Calculated properties

DFT-PBEsol run on CaZnSi in P63/mmc (remark: doubtful) finished: electrical resistivity at 300 K = 68 μΩ-cm
r2SCAN-L run on ZrTiSi in P-62m finished: ΔHf = -0.8 eV atom⁻¹